When a ferroelectric o-phase (Pca21) ZrO₂ (001) layer between two grounded B-terminated TiB₂ (0001) contacts (8 cation planes thick, AlB2-type TiB2 strained to fit the film, abrupt single-domain model, polarization counted from cubic fluorite, at the interface that the polarization points toward) is calculated with r²SCAN+rVV10 (remark: not checked against measurements; the film reconstructed here), the area-normalised count of contacts from film oxygen to electrode boron is 5.0 per nm², the d_min(O_film–B_electrode) is 1.52 Å, the mean contact distance d(O_film–B_electrode) is 1.52 Å, the area-normalised count of contacts from film zirconium to electrode boron is 30.0 per nm², the d_min(Zr_film–B_electrode) is 2.50 Å and the mean contact distance d(Zr_film–B_electrode) is 2.72 Å.